DFT (r2SCAN) gives Ga4Ir4Ba3 [I-43m, #217] a field gradient Vzz (Ir) of -16.5 ×10²¹ V/m² and a field gradient's asymmetry (Ir) of 0.00.
r2SCAN + SOC predicts that Co5Ni3 [Cmmm] has a magnetic anisotropy constant of 0.32 MJ/m³, a magnetic anisotropy energy of 0.021 meV per magnetic atom, a magnetic anisotropy field of 0.52 T, a magnetic hardness parameter of 0.41 and a bound on the energy product of 429 kJ/m³.
r2SCAN+rVV10 predicts that Rb6OBr3 [R-3c, #167] has an electrons per atom (filled shells, Rb 4p) of 5.9, a band centre from the valence band top (filled shells, Rb 4p) of -12.80 eV, an electrons per atom (filled shells, O 2p) of 5.4, a band centre from the valence band top (filled shells, O 2p) of -1.61 eV, an electrons per atom (filled shells, Br 4p) of 5.7 and a band centre from the valence band top (filled shells, Br 4p) of -4.82 eV.
DFT (r2SCAN) predicts that the Mössbauer signal from 193Ir nuclei in IrCoTa [C2/m, #12] has a quadrupole splitting (Ir) of -1.25 mm/s, a field gradient Vzz (Ir) of -7.82 ×10²¹ V/m² and a field gradient's asymmetry (Ir) of 0.48.
r2SCAN + SOC predicts that Ga5As3S3 [Pmm2] has a undoped Seebeck coefficient (600 K) of -247 μV/K.
HSE06 + SOC gives conduction-band electrons in ZnGeAs2 [P-4m2, #115] a Seebeck coefficient at 900 K (doping 1e+18 per cm³) of -80 μV/K, a Seebeck coefficient at 900 K (doping 1e+19 per cm³) of -125 μV/K and a Seebeck coefficient at 900 K (doping 1e+20 per cm³) of -115 μV/K.
r2SCAN + SOC predicts that electrons in D024 TiPt3 [P63/mmc] (remark: The undoped crystal's own electrons and holes change the coefficient by 10 μV/K or more up to 10²¹ per cm³ at 300 K, up to 10²¹ at 600 K and up to 10²¹ at 900 K, and the second set's often at heavier doping and lower temperature too. Those values, of which some even have their sign reversed, hang on the overlap, and on giving electrons and holes the same relaxation time) has a Seebeck coefficient at 900 K (doping 1e+21 per cm³) of 8 μV/K.
r2SCAN+rVV10 gives RbPuAu2Sb2 [P-3m1] a mean Bader charge (Rb) of 0.76 e, a mean Bader charge (Pu) of 1.57 e, a mean Bader charge (Au) of -0.85 e and a mean Bader charge (Sb) of -0.32 e.
r2SCAN+rVV10 with HSE06 band edges predicts that Pnma LaInO3(100) on Cc BiScO3(010) has a valence offset (film less substrate) of -0.21 eV and a conduction offset (film less substrate) of 0.62 eV.
r2SCAN + SOC predicts that conduction-band electrons in Bi2GeSe4 [R-3m, #166] (remark: The undoped crystal's own electrons and holes change the coefficient by 10 μV/K or more up to 10¹⁹ per cm³ at 600 K and up to 10¹⁹ at 900 K, and the second set's often at heavier doping and lower temperature too. Those values, of which some even have their sign reversed, hang on the gap, and on giving electrons and holes the same relaxation time. r2SCAN usually makes a gap too narrow. HSE06 gives these bands a gap of 0.33 eV) has a highest power factor over relaxation time (with a coefficient of at least 100 microvolt per K, 300 K) of 1.9 ×10¹⁰ W/(m K² s).
r2SCAN + SOC predicts that CoNiPt [I4mm] has a magnetic anisotropy constant of 0.065 MJ/m³ and a magnetic anisotropy energy of 0.0076 meV per magnetic atom.
DFT (r2SCAN) gives an a-Al2Sr2O5/ML WS2 stack (remark: a learned potential made the glass; this method failed its lab check) an insulator density of 3.651 g/cm³ and an insulator's optical permittivity of 2.819.
DFT (r2SCAN) predicts that the Mössbauer signal from 193Ir nuclei in Pd2IrRu [R3m, #160] has a quadrupole splitting (Ir) of 1.03 mm/s, a field gradient Vzz (Ir) of 6.65 ×10²¹ V/m² and a field gradient's asymmetry (Ir) of 0.00.
r2SCAN with HSE06 band edges gives Al on Ti's site in ZnTi(BO3)2 [P21/c] (in the growth that favours it most) (remark: further charges may be stable) a formation energy with Fermi level in mid gap of 0.48 eV.
DFT (r2SCAN) gives BeAg2GeSe4 [I-4, #82] a rms displacement at 298 K (Se, c) of 0.125 Å and a rms displacement at 298 K (Se, perpendicular to c) of 0.110 Å.
r2SCAN + SOC gives ZnSr2SbP [P2_1/m, #11] (remark: The undoped crystal's own electrons and holes change the coefficient by 10 μV/K or more up to 10¹⁸ per cm³ at 900 K, and the second set's often at heavier doping and lower temperature too. Those values hang on the gap, and on giving electrons and holes the same relaxation time. r2SCAN usually makes a gap too narrow. HSE06 gives these bands a gap of 0.97 eV) a undoped Seebeck coefficient (second, 600 K) of -150 μV/K, a undoped Seebeck coefficient (second, 900 K) of -59 μV/K, a undoped Seebeck coefficient (third, 600 K) of 80 μV/K and a undoped Seebeck coefficient (third, 900 K) of 23 μV/K.